Calculated properties

A neutral missing As atom (next to 3 Al and 1 In) in InAl5N4As2 (No. 146) (48-atom simulation cell, with respect to the elemental phases) was studied in PBEsol, where its energy of formation equals 1.95 eV.
Within SevenNet-0 (machine-learned potential), Sn substituting for Sb (site 3 of 3) in Ga4AlAs2Sb3 (Cm) (1 in 9) is found to have a substitution energy of 0.50 eV.
Pb4SSe3 (C2/m) was studied in GFN1-xTB (tight binding), where its cell volume per atom equals 25.2 A^3/atom.
A Ga-for-Zn substitution in Mg2HgZnTe4 (No. 115) (1/4 substitution) was studied in r²SCAN (remark: doubtful), where its substitution energy equals 0.92 eV.
Within HSE06, the (010) BiSO3F surface (No. 11) (3.5-Å-thick slab) (remark: doubtful: it includes the strain energy of another functional's geometry) is found to have a surface energy per unit area of 0.31 J/m².
Within PBEsol, the (10-10) surface of BaLaTe2 (R-3m) (5.4 Å film) is found to have an electronic density of states near the Fermi level (within about 0.2 eV) of 0.927 states/eV per atom.
Within r²SCAN, the (311) surface of Ni (Fm-3m) (11.5 Å film) is found to have a total magnetic moment per atom of 0.74 μB per atom.
The (110) surface of TaNb4Mo5 (P4/mmm) (9.0 Å film) was studied in r²SCAN, where its mean distance to the closest neighbouring atom equals 2.722 Å, its z_max − z_min of the slab's atomic positions equals 6.734 Å and its minimum distance between any two atoms equals 2.701 Å.